Computed values

[r²SCAN] monoclinic potassium bismuth arsenide K₃BiAs₂ [C2]: average volume per atom = 35.5 Å^3/atom
[r²SCAN] tetragonal zirconium cadmium arsenide ZrCdAs₂ [P4̄m2]: formation energy = -0.48 eV per atom
[r²SCAN] tetragonal intermetallic ScRh₄Al₃ [I4/mmm]: magnetic moment per atom = 0.00 μB/atom
[r²SCAN] monoclinic MgCdB₂O₅ [Pc]: crystal density = 4.26 g/cm3, cohesive energy per atom = 5.68 eV per atom